Simulation summary

[one-shot HSE06 on r2SCAN+rVV10 orbitals and geometries] slab model of the tetragonal HfO2 (100) surface (P42/nmc, free-standing, 12 cation layers), hkl relative to a 3.6 Å × 3.6 Å × 5.2 Å cell, unpassivated (remark: not checked against measurements; it may have no barrier to the lower form; only metastable): surface energy (mean of both faces) = 1.43 J/m², energy relative to the bulk monoclinic (P21/c) phase = 428.8 meV per cation
[one-shot HSE06 on r2SCAN+rVV10 orbitals and geometries] a free-standing (-111) film of 8 cation layers cut from monoclinic (P21/c) ZrO2, with 4 × (O replaced by 2 F) on each face per 44 Å² cell (remark: not checked against measurements): surface energy (mean of both faces, relative to the crystal and free HF and H2O at 0 K) = -1.04 J/m², energy relative to the bulk monoclinic (P21/c) phase and free HF and H2O at 0 K = -179.9 meV per cation, energy change from the bare film (per O replaced by 2 F, taking up HF and giving off H2O, negative if favorable) = -1.441 eV, change in ionisation energy from the bare film (from the bulk band edge, mean of both faces) = 2.36 eV